DFT results

Ru diffusion along the Σ7 (321)[-111] symmetric tilt grain boundary in fcc Rh; GGA-PBEsol (remark: the same calculation in r2SCAN missed its lab check); migration barrier of the pair of substitutional Ru and a vacancy on Rh sites (along [-111]): 1.12 eV; migration barrier of the pair of substitutional Ru and a vacancy on Rh sites (along [1-45]): 1.29 eV; migration barrier of the Ru interstitial or interstitialcy (along [-111]): 1.57 eV